DFT results

Compound	Symmetry	Method	Result
trigonal Sr3Se2S	P-3m1	r2SCAN+rVV10	rate of change of the band gap with pressure -43.8 meV/GPa; computed slope of Eg versus the natural logarithm of volume 2.15 eV; computed dE_g^dir/d ln V 1.86 eV; B 49.1 GPa
YMgCuIn	F-43m	r2SCAN	Y-4d N(EF) per eV per Y atom 0.57; Cu-3d N(EF) per eV per Cu atom 0.067; In-5s N(EF) per eV per In atom 0.011; In-5p N(EF) per eV per In atom 0.34